Computed values

AgH4SbO4 in P2/m by PBE+D3(BJ) => average nearest-neighbor distance at the 6-coordinate Sb site 2.321 Å
TaSbO5 in Pm by LDA => average nearest-neighbor distance at the 6-coordinate Sb site 1.969 Å
Ag2SbPS4 in C2/m by PBEsol => average nearest-neighbor distance at the 6-coordinate Sb site 2.717 Å